Simulation summary

We ran the study of adsorption in HSE06 (starting from r2SCAN's structures) on the (011) orthorhombic ordered Sn0.25Ge0.75O2 surface [Immm, No. 71] and found that its adsorption energy of H2O by HSE06 is -1.41 eV.